According to r²SCAN, for the best-conducting or the mean polarisation, LiZn2Ge (Fm-3m) has an E_pl of the lowest plasmon mode (best-conducting or average polarization) of 14.19 eV.

At the PBEsol, for the best-conducting or the mean polarisation level, In4SiP (P-3m1, no. 164) (wavelength: 532, thickness: 10) shows an E_pl of the lowest plasmon mode (best-conducting or average polarization) of 12.41 eV.

At the r²SCAN, for the best-conducting or the mean polarisation level, AlAuLi2 (F-43m, no. 216) shows an E_pl of the lowest plasmon mode (best-conducting or average polarization) of 3.26 eV.

At the r²SCAN+rVV10, for the best-conducting or the mean polarisation level, CoHf6Te2 (P-62m, no. 189) (wavelength: 633, thickness: 10) shows an E_pl of the lowest plasmon mode (best-conducting or average polarization) of 19.14 eV.

At the r²SCAN, for the best-conducting or the mean polarisation level, ThB2 (P6/mmm, no. 191) shows an E_pl of the lowest plasmon mode (best-conducting or average polarization) of 16.84 eV.

According to r²SCAN, for the best-conducting or the mean polarisation, Pd2MgLi3Ge2 (R3m, no. 160) has an E_pl of the lowest plasmon mode (best-conducting or average polarization) of 2.55 eV.

According to PBEsol, for the best-conducting or the mean polarisation, In4Sr (I4/mmm, no. 139) (wavelength: 633, thickness: 10) has an E_pl of the lowest plasmon mode (best-conducting or average polarization) of 10.58 eV.

According to r²SCAN, for the best-conducting or the mean polarisation, kappa-carbide AlCo3C (remark: above a zero of ε1 at 0.93 eV that is too damped to count) has an E_pl of the lowest plasmon mode (best-conducting or average polarization) of 17.13 eV.